Calculated properties

Compound	Symmetry	Case	Method	Result
As8 Bi23 Mo1 Te24	P1	-	r2SCAN+rVV10	ρ 7.69 g/cc; energy above the lowest-energy combination of other phases 106 meV/atom; cohesive energy E_c 2.78 eV atom⁻¹
alpha-SrSiO3	-	H(i)	derived from the study of a defect (r2SCAN, against HSE06's band edges), and from the study of self-trapping (r2SCAN, with the carrier's self-interaction removed)	energy change on substituting a proton for a hole -1.19 eV
Mg2Co3Ge (magnesium cobalt germanide)	P6_3/mmc	-	r2SCAN	magnetic moment 0.0 μB per atom
O4 S1 Sn1	Pnma	-	HSE06	calculated E_g 5.2 eV
Tl2CuTaTe4 (thallium copper tantalum telluride)	C2/c	-	DD-r2SCANH with spin-orbit coupling	DD-r²SCANH E_g(min. direct) − E_g(fundamental) 0.36 eV
MoBO3	R-3c	(10-14) surface	r2SCAN+U	E_surf 1.2 J m-2
Hf5Hg3N3 (hafnium mercury nitride)	P6_3mc	-	r2SCAN	magnetic moment 0.0 μB per atom
Ca3HfP2Se2	Cmmm	(021) surface	the study of adsorption in HSE06+D4 (starting from r2SCAN+rVV10's structures)	E_ads of CO (HSE06+D4) -0.72 eV